Calculated properties

Crystal  Space group  Case  Functional  Remark  Result
β-hafnium nitride bromide  -  -  HSE06  -  formation enthalpy -1.81 eV/atom
ordered AlAs0.25P0.75  Pm  -  DD-r²SCANH with spin-orbit coupling  -  calculated electronic band gap 2.70 eV
Fe3TiO6  P1  element: Fe  PBEsol+U+V  -  average linear-response Hubbard U 6.59 eV; metal–ligand Hubbard ⟨V⟩ (LR) 1.01 eV; PBEsol+U+V d-orbital weight at the VBM 29 %
TiMn  Pm-3m  -  r2SCAN  the magnetic order is undecided  net magnetization 0.47 μB per atom
K3LaSb2  Ibam  -  r²SCAN+rVV10  -  net magnetization 0.00 μB per atom
Na5NiO2(CO3)  Pmm2  -  r2SCAN  -  formation enthalpy -1.52 eV/atom
ScBeSi3  Cmmm  -  PBE  -  theoretical density 3.03 g/cc; cohesive energy (E_coh) 4.51 eV/atom; DOS(EF) 0.39 per eV per atom
Sr2CoRuO6  Cmc2_1  -  r²SCAN+U  -  theoretical density 5.88 g/cc; ΔE vs. competing phases 21 meV per atom